| Formula | Space group | System | Method | Remark | ²⁷Al Fermi contact coupling A_iso [MHz] | b(²⁷Al) = (A∥ − A_iso)/2 [MHz] |
|---|---|---|---|---|---|---|
| alpha-Al2O3 | R-3c | Ca on Al's site, charge 0, spin 1/2, about C1 symmetry, nucleus: Al with 6 O at 1.85 to 1.97 Å, 2.85 Å from the atom with the most spin | r²SCAN on HSE06 geometries | the isotropic part lacks core polarization | -10.6 | 0.64 |
| wurtzite aluminum nitride | P63mc, no. 186 | Mg_Al-Si_Al pair, charge +1, spin 1/2, about C1 symmetry, nucleus: Al with 4 N at 1.86 to 1.91 Å, 1.91 Å from the atom with the most spin | PBEsol on HSE06 geometries | the isotropic part lacks core polarization | -15.8 | 0.49 |